First-principles data

PBE+D3(BJ) predicts that trigonal BeCl₂ in P3̄m1 (+1.6% strain along the [11̄00] axis, no transverse cell relaxation) has a theoretical smallest direct gap of 6.226 eV.